DFT results

tetragonal MgNb$_3$Ru$_4$ (space group No. 139) by DFT-r2SCAN -> absorption of a small sphere in water (400 to 700 nm) 7.1 μm²/μm³, absorption of a small sphere in water (700 to 1350 nm) 3.2 μm²/μm³
orthorhombic AlCa$_2$Ga (space group No. 63) by DFT-r2SCAN -> resistivity times mean free path along worst axis 26.4 ×10⁻¹⁶ Ω m²
Rb3Ac(BO3)2 (space group P-3m1) by DFT-r2SCAN -> mean electron effective mass 0.50 electron masses
monoclinic C$_6$H$_{18}$N$_4$O$_6$ (space group No. 14) by r²SCAN+rVV10 -> nearest neighbours (H–N) 1.03 Å, nearest neighbours (C–H) 1.09 Å, nearest neighbours (O–N) 1.25 Å
rhombohedral Ca$_2$S (space group No. 166) by r²SCAN+rVV10 -> field gradient Vzz (S) 0.67 ×10²¹ V/m², field gradient's asymmetry (S) 0.00, quadrupole coupling size (S) 1.12 MHz, highest NQR line (S) 0.562 MHz
monoclinic Cl$_2$I$_4$Rb$_2$U (space group No. 12) by r²SCAN+U -> effective density of valence states at 300 K 2.5e+19 per cm³, distance to the next valence band of its spin 0.27 eV, distance to the valence top of the other spin 0.42 eV
monoclinic Ba$_6$Cl$_3$PSb$_2$ (space group No. 12), 121Sb Mössbauer spectrum by r²SCAN+rVV10 -> isomer shift against InSb (Sb) 1.17 mm/s, quadrupole coupling (Sb) -2.84 mm/s, field gradient Vzz (Sb) 6.48 ×10²¹ V/m², field gradient's asymmetry (Sb) 0.03
RbOH·3H2O (space group P21/c) by r²SCAN+rVV10 -> energy above hull 5 meV/atom, cohesive energy 3.59 eV/atom, density 2.27 g/cm³
B2 YAu (space group Pm-3m) by DFT-r2SCAN -> absorption of a small sphere in water (400 to 700 nm) 30 μm²/μm³, absorption of a small sphere in water (700 to 1350 nm) 6.5 μm²/μm³
orthorhombic CaO$_7$P$_2$Pd (space group No. 74) by DFT-r2SCAN -> bulk over shear modulus 2.04, longitudinal sound speed 5.87 km/s, transverse sound speed 3.20 km/s, mean sound speed 3.56 km/s, Debye temperature 456 K, minimum lattice thermal conductivity 1.3 W/(m K)
monoclinic Cr$_2$Rb$_3$ScSe$_6$ (space group No. 12) by r²SCAN+rVV10 -> electrons per atom (filled shells, Rb 4p) 6.0, band centre from the valence band top (filled shells, Rb 4p) -11.41 eV, electrons per atom (filled shells, Sc 3d) 1.6, electrons per atom (filled shells, Cr 3d) 4.7, band centre from the valence band top (filled shells, Cr 3d) -1.94 eV, electrons per atom (filled shells, Se 4p) 4.9
triclinic Ba$_3$O$_9$Sb$_2$Sr (space group No. 2) by DFT-r2SCAN -> bulk modulus 94 GPa
monoclinic CoPSb (space group No. 14), 121Sb Mössbauer spectrum by DFT-r2SCAN -> isomer shift against InSb (Sb) -0.45 mm/s, quadrupole coupling (Sb) 4.28 mm/s, field gradient Vzz (Sb) -9.76 ×10²¹ V/m², field gradient's asymmetry (Sb) 0.47
orthorhombic P$_3$Sc$_2$Y (space group No. 71) by DFT-r2SCAN -> plasma frequency 2.34 eV, rms Fermi velocity 6.71 ×10⁵ m/s, resistivity times mean free path 61.5 ×10⁻¹⁶ Ω m², lowest plasma frequency 2.32 eV, highest plasma frequency 2.36 eV, resistivity times mean free path along best axis 60.4 ×10⁻¹⁶ Ω m²
hexagonal C$_2$TiV (space group No. 194) by DFT-r2SCAN -> formation energy -0.71 eV per atom
orthorhombic AlCV$_3$ (space group No. 63) by DFT-r2SCAN -> mean Bader basin volume (V) 11.3 Å³, mean Bader basin volume (Al) 16.0 Å³, mean Bader basin volume (C) 10.9 Å³